AuAg3In2 [P-6m2, #187], +3.6% biaxial strain parallel to (0001), zero out-of-plane strain; DFT-PBEsol; mean NN distance: 2.829 angstrom; d_min(Ag–first shell): 2.827 angstrom; maximum first-shell Ag–neighbour separation r_max: 3.176 angstrom
RuNiCo [P3m1, #156], in the RuIrCo lattice; DFT-PBEsol (remark: doubtful); mean NN distance: 2.579 angstrom; ⟨d⟩ from the Ni site to its 12 NNs: 2.626 angstrom